Formula & Symmetry & System & Method & Remark & Result \\
\hline
tetragonal Ru-Al compound Ru$_2$Al$_3$ & #139 & C at an interstitial site, P_CH$_4$ = P_H$_2$ = 1 bar, solid solution only, compounds not considered & r2SCAN+rVV10 on rescaled r2SCAN geometries & not checked against measurements & log10 of the carbon solubility (atoms per host atom) at 100 °C -30.1; log10 of the carbon solubility (atoms per host atom) at 400 °C -14.6; log10 of the carbon solubility (atoms per host atom) at 800 °C -7.1 \\
hexagonal niobium silicide (NbSi$_2$) & #180 & C at an interstitial site, P_CH$_4$ = P_H$_2$ = 1 bar, solid solution only, compounds not considered & DFT (r2SCAN) & not checked against measurements & log10 of the carbon solubility (atoms per host atom) at 100 °C -45.1; log10 of the carbon solubility (atoms per host atom) at 400 °C -22.8; log10 of the carbon solubility (atoms per host atom) at 800 °C -12.1 \\
hexagonal titanium aluminum nitride (Ti$_2$AlN) & #194 & C at an interstitial site, C kicks out one N and occupies its site, CH$_4$ and H$_2$ partial pressures of 1 bar each, neglecting compound formation & r2SCAN+rVV10 on rescaled r2SCAN geometries & not checked against measurements; the lowest interstitial has a host atom off its site, which may take a high barrier to reach; in the undisturbed crystal it would dissolve less, bind to vacancies more strongly and perhaps move faster; beyond the dilute limit, so only a formal value & log10 of the carbon solubility (atoms per host atom) at 800 °C -0.1 \\
hexagonal niobium nitride (NbN) & #187 & C at an interstitial site, C kicks out one N and occupies its site, CH$_4$ and H$_2$ partial pressures of 1 bar each, neglecting compound formation & r2SCAN+rVV10 on rescaled r2SCAN geometries & not checked against measurements & log10 of the carbon solubility (atoms per host atom) at 100 °C -76.6; log10 of the carbon solubility (atoms per host atom) at 400 °C -40.0; log10 of the carbon solubility (atoms per host atom) at 800 °C -22.8 \\